DFT results

RuOF* on O-precovered Ru(0001), 3.9 O nm⁻² (slab cell with a surface area of 1.02 nm²) was studied in rev-vdW-DF2, where its shortest bond between an Ru atom of the adsorbate and an Ru atom of the surface equals 2.34 Å, its shortest O–Ru bond length between adsorbate and surface equals 2.00 Å, its intra-adsorbate Ru–F bond length equals 1.87 Å and its intra-adsorbate Ru–O bond length equals 1.94 Å.